Calculated properties

| crystal | space group | system | method | volume [Å³ per atom] |
|---|---|---|---|---|
| Ba3ZrTi2O9 | Pmm2 | external pressure of 3 GPa | DFT-PBEsol | 13 |